Calculated properties

- cubic MnAuCuAl (F-43m): AM05 calculated band gap Eg 0.0 eV
- orthorhombic La4PdPtN4 (Cmmm): LAK calculated band gap Eg 0.3 eV